geikielite (MgTiO3) [R-3] / r2SCAN+rVV10 / magnetic moment: 0.00 μB/atom
Y17FeZr6O36 [P1] / DFT-r2SCAN / magnetic moment: 0.02 μB/atom
SnHPO3 [Cc] / r2SCAN+rVV10 / magnetic moment: 0.00 μB/atom
Sn2Sb2Te5 [P-3m1] / DFT-r2SCAN / magnetic moment: 0.00 μB/atom